DFT results

With HSE06, we obtain for a Mn atom occupying an In lattice site (Mn_In) in indium(III) phosphide (charge -1, spin 5/2, about Td symmetry, nucleus: Mn with 4 P at 2.48 Å, part of the defect and with the most spin) (remark: not checked against measurements) a manganese-55 quadrupolar coupling constant of 0.00 MHz.
With HSE06, we obtain for Mn on B's site in BN (F-43m) (charge +1, spin 1/2, about D2d symmetry, nucleus: Mn with 4 N at 1.75 Å, part of the defect and with the most spin) (remark: not checked against measurements) a manganese-55 quadrupolar coupling constant of 98.2 MHz and a quadrupolar asymmetry parameter η_Q of 0.00.
With r²SCAN on HSE06 geometries, we obtain for Mn on Al's site in wurtzite AlN (P63mc) (charge +2, spin 1, about C3v symmetry, nucleus: Mn with 4 N at 1.80 to 1.81 Å, part of the defect and with the most spin) (remark: not checked against measurements) a manganese-55 quadrupolar coupling constant of 3.32 MHz.
Calculations on a Mn atom occupying a Hf lattice site (Mn_Hf) in hafnon (hafnium orthosilicate) (charge +1, spin 2, about Cs symmetry, nucleus: Mn with 6 O at 1.89 to 2.10 Å, part of the defect and with the most spin) with DD-PBE0 on HSE06 geometries (remark: not checked against measurements; the ground state is unsure) yield a manganese-55 quadrupolar coupling constant of -28.5 MHz.